Computed values

amorphous SiO2 with 4.1 OH per nm², band of the torsion of OH bonded to Si (one mode per cell) at the reacting site before the step O-H* + O-Hf(NEtMe)3* → (O)2Hf(NEtMe)2* + HNEtMe (earlier: Hf(NEtMe)4 binds at O-H and loses NEtMe as HNEtMe), 1.5 nm² cell
functional: rev-vdW-DF2
remark: not checked against measurements; one small patch, and a learned potential made the glass
infrared intensity (per cell, field normal to the surface): 0.4 km/mol

clean AlAs(110), band of the umbrella of CH3 bonded to C (3 modes per cell) at the reacting site after the step AsH2C(CH3)3(g) → AsHC(CH3)3* + H* (at two bonded surface atoms (bare Al and bare As)), slab model with a cell area of 1.4 nm²
functional: rev-vdW-DF2
remark: not checked against measurements; the product may have lower forms
infrared intensity (per cell, field normal to the surface): 4.0 km/mol

otherwise H-covered 3C-SiC(001)-2×1, band of the bend of CH bonded to C and Si (the lower in wavenumber of 2 such; one mode per cell) at the reacting site after the step C2H2(g) → C2H2* (at the two atoms of one dimer (bare Si and bare Si)), 1.5 nm² cell
functional: PBEsol
remark: not checked against measurements; the product may have lower forms
infrared intensity (per cell, field normal to the surface): 0.0 km/mol

pristine (0001) facet of alpha-Al₂O₃, band of the antisymmetric C-H stretch of CH3 bonded to Si (the higher in wavenumber of 2 such; 3 modes per cell) at the reacting site after the step SiMe3(NMe2) → SiMe3* + NMe2*, slab model with a cell area of 1.4 nm²
functional: rev-vdW-DF2
remark: not checked against measurements; the product may have lower forms
infrared intensity (per cell, field normal to the surface): 0.3 km/mol

H-terminated Si(110) (apart from the reaction site), band of the antisymmetric Si-Cl stretch of Cl bonded to Si (one mode per cell) at the reacting site after the step SiH2Cl2(g) → SiHCl2* + H* (at two bonded surface atoms (bare Si and bare Si)), slab model with a cell area of 1.3 nm²
functional: PBEsol
remark: not checked against measurements; the product may have lower forms
infrared intensity (per cell, field normal to the surface): 0.0 km/mol

hydroxylated MgO(111), with 13.1 bridging OH per nm², band of the Hf-O stretch of O bonded to Hf and three Mg (mixed with the skeletal bend at Mg bonded to six O; bend of OH bonded to three Mg; one mode per cell) at the reacting site after the step O-H* + HfCl4 → O-HfCl3* + HCl, slab model with a cell area of 0.9 nm²
functional: PBEsol
remark: not checked against measurements; the product may have lower forms
infrared intensity (per cell, field normal to the surface): 42 km/mol

β-Si3N4(0001) with 6.0 NH2 and 6.0 NH per nm², band of the wag of NH2 bonded to two Si (one mode per cell) at the reacting site before the step N-MoF5* + N2H4 → N-MoF4(NHNH2)* + HF (earlier: MoF6 binds at N-H and loses F as HF; one surface proton had also moved), 1.5 nm² cell
functional: PBEsol
remark: not checked against measurements
infrared intensity (per cell, field normal to the surface): 9.3 km/mol

a-HfO₂ (6.7 OH/nm²), band of the torsion of OH bonded to Hf (mixed with the bend of OH bonded to two Hf; the higher in wavenumber of 2 such; one mode per cell), slab model with a cell area of 1.2 nm²
functional: PBEsol
remark: not checked against measurements; one small patch, and a learned potential made the glass
infrared intensity (per cell, field normal to the surface): 11 km/mol